[HSE06] SiO2 on Si0.75Ge0.25(110) biaxially strained to the Si lattice constant, O atom (bonded to 2 Si at 1.62 to 1.69 Å with an angle of 126°; 3.2 Å from the defect's centre; 0.9 Å into the amorphous SiO2 from the interface) at a Si dangling bond (backed by two Si and one Ge) (charge -1; 0.6 Å into the Si0.75Ge0.25 from the interface) in a stack (remark: one small model of the interface): oxygen partial atomic charge (IAO scheme, ground state) = -0.90 e
[HSE06] La-doped HfO2/SiO2 gate stack on Si(001), O atom (bonded to 2 Si at 1.61 to 1.62 Å with an angle of 125°; 2.3 Å into the amorphous SiO2 from the SiO2/HfO2 interface nearest the channel's upper face) in a stack (remark: one small model of the interface): oxygen partial atomic charge (IAO scheme, ground state) = -0.92 e
[HSE06] SiO2 on Si(110), O atom (bonded to 2 Si at 1.64 to 1.65 Å with an angle of 128°; 3.3 Å from the defect's centre; 0.9 Å into the amorphous SiO2 from the interface) at a Si dangling bond (backed by three Si, a centre of the Pb family) (charge +1; 1.1 Å into the Si from the interface) in a stack (remark: one small model of the interface): oxygen partial atomic charge (IAO scheme, ground state) = -0.89 e
[HSE06] amorphous Al2O3/amorphous InGaZnO4 heterostructure, O atom (bonded to 3 Al at 1.80 to 1.91 Å; 1.9 Å from the defect's centre; 5.2 Å into the amorphous Al2O3 from the interface) at an O vacancy with added 2 F (charge 0; 5.6 Å into the amorphous Al2O3 from the interface) in a stack (remark: one small model of the interface): oxygen partial atomic charge (IAO scheme, ground state) = -0.88 e
[HSE06] amorphous HfO2 on amorphous Al2O3, O atom (bonded to 1 Al at 1.78 Å and 3 Hf at 2.02 to 2.76 Å; 2.2 Å from the defect's centre; 0.5 Å into the amorphous HfO2 from the interface) at an O vacancy (charge 0; 1.7 Å into the amorphous HfO2 from the interface) in a stack (remark: one small model of the interface): oxygen partial atomic charge (IAO scheme, ground state) = -0.82 e
[HSE06] amorphous HfO2/amorphous SiO2 heterostructure, O atom (bonded to 2 Si at 1.63 Å with an angle of 129°; 6.0 Å into the amorphous SiO2 from the interface) in a stack (remark: one small model of the interface): oxygen partial atomic charge (IAO scheme, ground state) = -0.93 e
[HSE06] amorphous SiO2/amorphous InGaZnO4 heterostructure, O atom (bonded to 1 H at 0.97 Å, 1 Zn at 2.13 Å and 2 In at 2.25 to 2.29 Å; bonded to the added H; 2.4 Å into the amorphous InGaZnO4 from the interface) at a Ga vacancy with added H (charge 0; 2.8 Å into the amorphous InGaZnO4 from the interface) in a stack (remark: one small model of the interface; includes a wider rearrangement of the stack): oxygen partial atomic charge (IAO scheme, ground state) = -0.85 e
[HSE06] Si2N2O on Si(001), O atom (bonded to 2 Si at 1.61 to 1.66 Å with an angle of 132°; 0.1 Å into the Si from the interface) in a stack (remark: one small model of the interface): oxygen partial atomic charge (IAO scheme, ground state) = -0.91 e
[HSE06] N-incorporated SiO2 on the polar surfaces of 4H-SiC, O atom (bonded to 2 Si at 1.58 to 1.71 Å with an angle of 131°; 2.6 Å from the defect's centre; 0.9 Å into the amorphous SiO2 from the interface at the Si face (0001) of 4H-SiC) at an O vacancy (charge +2; 0.9 Å into the amorphous SiO2 from the interface at the Si face (0001) of 4H-SiC) in a stack (remark: one small model of the interface): oxygen partial atomic charge (IAO scheme, ground state) = -0.85 e
[HSE06] ZrO2 (monoclinic, (001) orientation) on SiO2 (amorphous), O atom (bonded to 4 Zr at 2.15 to 2.36 Å; 5.4 Å into the monoclinic ZrO2 from the interface) in a stack (remark: one small model of the interface): oxygen partial atomic charge (IAO scheme, ground state) = -0.84 e
[HSE06] amorphous Al2O3 on amorphous SiO2, O atom (bonded to 1 H at 1.00 Å and 2 Al at 1.77 to 1.80 Å; bonded to the added H; 1.2 Å into the amorphous Al2O3 from the interface) at interstitial H (charge +1; 0.4 Å into the amorphous Al2O3 from the interface) in a stack (remark: one small model of the interface): oxygen partial atomic charge (IAO scheme, ground state) = -0.80 e
[HSE06] Ge(111) with an overlayer of GeO2, O atom (bonded to 2 Ge at 1.74 Å with an angle of 135°; 5.5 Å into the amorphous GeO2 from the interface) in a stack (remark: one small model of the interface): oxygen partial atomic charge (IAO scheme, ground state) = -0.84 e
[HSE06] a-SiO2/β-Ga2O3(-201), O atom (bonded to 2 Si at 1.60 Å with an angle of 140°; 6.0 Å into the amorphous SiO2 from the interface) in a stack (remark: one small model of the interface): oxygen partial atomic charge (IAO scheme, ground state) = -0.92 e
[HSE06] Al2O3-covered, cation-terminated In0.5Ga0.5As(001), O atom (bonded to 4 Al at 1.80 to 2.08 Å; 4.2 Å from the defect's centre; 4.2 Å into the amorphous Al2O3 from the interface) at an O vacancy (charge +2; 3.3 Å into the amorphous Al2O3 from the interface) in a stack (remark: one small model of the interface; the alloy is an ordered stand-in): oxygen partial atomic charge (IAO scheme, ground state) = -0.87 e
[HSE06 on HSE06+D3(BJ) geometries] amorphous HfO2 on monolayer MoS2, O atom (bonded to 3 Hf at 1.98 to 2.23 Å; 1.4 Å from the defect's centre; 4.5 Å into the amorphous HfO2 from the interface) at interstitial H (charge +1; 3.7 Å into the amorphous HfO2 from the interface) in a stack (remark: one small model of the interface): oxygen partial atomic charge (IAO scheme, ground state) = -0.78 e
[HSE06] amorphous Al2O3 on β-Ga2O3(-201), O atom (bonded to 1 Al at 1.81 Å and 3 Ga at 2.02 to 2.12 Å; 1.3 Å into the β-Ga2O3 from the interface) in a stack (remark: one small model of the interface; the glass has partly ordered): oxygen partial atomic charge (IAO scheme, ground state) = -0.79 e
[HSE06] amorphous ZrO2/amorphous Al2O3 heterostructure, O atom (bonded to 2 Al at 1.86 to 1.92 Å and 2 Zr at 2.16 to 2.25 Å; 0.2 Å into the amorphous ZrO2 from the interface) in a stack (remark: one small model of the interface): oxygen partial atomic charge (IAO scheme, ground state) = -0.84 e
[HSE06] ZrO2/SiO2 on Si(001), O atom (bonded to 2 Si at 1.64 to 1.65 Å with an angle of 167°; 2.6 Å into the amorphous SiO2 from the Si/SiO2 interface at the channel's lower face) in a stack (remark: one small model of the interface): oxygen partial atomic charge (IAO scheme, ground state) = -0.92 e
[HSE06] amorphous Al2O3 on amorphous InGaZn4O7, O atom (bonded to 2 Al at 1.68 to 1.69 Å with an angle of 131°; 3.0 Å into the amorphous Al2O3 from the interface) in a stack (remark: one small model of the interface): oxygen partial atomic charge (IAO scheme, ground state) = -0.95 e
[HSE06] Ga-terminated GaAs(001)/HfO2 heterostructure, O atom (bonded to 3 Hf at 2.04 to 2.14 Å; 6.1 Å into the amorphous HfO2 from the interface) in a stack (remark: one small model of the interface): oxygen partial atomic charge (IAO scheme, ground state) = -0.77 e
[HSE06] amorphous HfO2/amorphous InGaZnO4 heterostructure, O atom (bonded to 2 Zn at 1.85 to 1.87 Å and 1 In at 2.01 Å; 3.8 Å from the defect's centre; at the interface) at an O vacancy with added F (charge +1; 0.8 Å into the amorphous InGaZnO4 from the interface) in a stack (remark: one small model of the interface; includes a wider rearrangement of the stack; atoms move off their sites): oxygen partial atomic charge (IAO scheme, ground state) = -1.17 e
[HSE06] amorphous HfO2/amorphous InGa3Zn2O8 heterostructure, O atom (bonded to 2 Ga at 1.86 to 1.87 Å and 1 Zn at 2.00 Å; 3.6 Å into the amorphous InGa3Zn2O8 from the interface) in a stack (remark: one small model of the interface): oxygen partial atomic charge (IAO scheme, ground state) = -0.90 e
[HSE06] In2O3(001) (bixbyite, Ia-3) with an amorphous Al2O3 overlayer, O atom (bonded to 4 In at 2.13 to 2.24 Å; 7.5 Å into the bixbyite In2O3 from the interface) in a stack (remark: one small model of the interface): oxygen partial atomic charge (IAO scheme, ground state) = -0.82 e
[HSE06] SiO2 on the Si3N4 substrate, O atom (bonded to 2 Si at 1.63 to 1.66 Å with an angle of 121°; 1.0 Å into the amorphous Si3N4 from the interface) in a stack (remark: one small model of the interface): oxygen partial atomic charge (IAO scheme, ground state) = -0.90 e